tetragonal PbGaV4 (P4/mmm, No. 123) by r2SCAN+rVV10 => DOS within ~0.2 eV of E_F 0.593 states/eV per atom